{"formula": "initially bare TiN(100), then modified (N replaced by O: 5.6 per nm²)", "case": "recoil ejection of O from the surface, outward normal impulse on the oxygen atom, bound to the surface via 5 titanium neighbors and recessed 0.16 Å from the highest atom, recoil energy 9.549 eV, one trajectory in a 0.71 nm² cell at 0 K", "xc": "r2SCAN molecular dynamics", "force pulling the O atom back toward the surface at 49.33 fs [eV/Å]": 0.56, "force pulling the O atom back toward the surface at 59.49 fs [eV/Å]": 0.28}
{"formula": "pristine MgO(100)", "case": "recoil ejection of O from the surface, kick 25° from the outward normal at a random open azimuth to the O atom, which has 5 O-Mg bonds to the surface and is outermost, 1.41 nm² cell at 0 K, one trajectory after a recoil of 13.17 eV", "xc": "r2SCAN molecular dynamics", "force pulling the O atom back toward the surface at 43.91 fs [eV/Å]": 1.05, "force pulling the O atom back toward the surface at 54.09 fs [eV/Å]": 0.66, "force pulling the O atom back toward the surface at 64.94 fs [eV/Å]": 0.39}
{"formula": "initially clean W(110) surface with O at a coverage of 4.7 × 10¹⁴ cm⁻²", "case": "recoil ejection of O from the surface, outward normal impulse on the oxygen atom, bound to the surface via 3 tungsten neighbors and recessed 0.01 Å from the highest atom, recoil energy 7.779 eV, one trajectory in a 0.85 nm² cell at 0 K", "xc": "r2SCAN molecular dynamics", "force pulling the O atom back toward the surface at 5.76 fs [eV/Å]": 5.11, "force pulling the O atom back toward the surface at 12.83 fs [eV/Å]": 5.07, "force pulling the O atom back toward the surface at 22.98 fs [eV/Å]": 1.98, "force pulling the O atom back toward the surface at 34.59 fs [eV/Å]": 1.04, "force pulling the O atom back toward the surface at 52.06 fs [eV/Å]": 0.42}
{"formula": "clean monoclinic HfO2(-111) surface", "case": "recoil ejection of O from the surface, outward normal impulse on the oxygen atom, bound to the surface via 3 hafnium neighbors and recessed 0.46 Å from the highest atom, recoil energy 10.77 eV, one trajectory in a 1.31 nm² cell at 0 K", "xc": "r2SCAN molecular dynamics", "force pulling the O atom back toward the surface at 4.81 fs [eV/Å]": 4.14, "force pulling the O atom back toward the surface at 10.15 fs [eV/Å]": 5.63, "force pulling the O atom back toward the surface at 15.52 fs [eV/Å]": 5.12, "force pulling the O atom back toward the surface at 23.76 fs [eV/Å]": 2.34, "force pulling the O atom back toward the surface at 33.86 fs [eV/Å]": 1.22, "force pulling the O atom back toward the surface at 43.55 fs [eV/Å]": 0.83}
{"formula": "(101) surface of α-cristobalite (SiO2) with 4.9 Cl nm⁻²", "case": "recoil ejection of O from the surface, outward normal impulse on the oxygen atom, bound to the surface via 2 silicon neighbors and recessed 1.87 Å from the highest atom, recoil energy 11.28 eV, one trajectory in a 1.63 nm² cell at 0 K", "xc": "r2SCAN molecular dynamics", "force pulling the O atom back toward the surface at 4.75 fs [eV/Å]": 6.26, "force pulling the O atom back toward the surface at 10.37 fs [eV/Å]": 8.10, "force pulling the O atom back toward the surface at 18.59 fs [eV/Å]": 4.10, "force pulling the O atom back toward the surface at 28.8 fs [eV/Å]": 1.68, "force pulling the O atom back toward the surface at 45.35 fs [eV/Å]": 0.47, "force pulling the O atom back toward the surface at 66.35 fs [eV/Å]": 0.33}